crystal; symmetry; system; functional; result
SiCl₂F₃I; Cmce; 0.5 GPa; HSE06+D3(BJ); calculated bandgap 3.48 eV
Ca₄Zn₂N₂BiSb; I4/mmm; -; PBEsol; mean atomic volume 19.9 Å3/atom